Calculated properties

At the binary-encounter-Bethe (BEB) theory on G0W0 levels//ωB97X-D3(BJ) level, gaseous cyclohexanone (remark: not checked against measurements) shows an electron-impact ionisation rate coefficient for Maxwellian electrons at kT = 2 eV of 2.6e-16 m³/s, an electron-impact ionisation rate coefficient for Maxwellian electrons at kT = 3 eV of 2.4e-15 m³/s, an electron-impact ionisation rate coefficient for Maxwellian electrons at kT = 5 eV of 1.8e-14 m³/s and an electron-impact ionisation rate coefficient for Maxwellian electrons at kT = 10 eV of 1.1e-13 m³/s.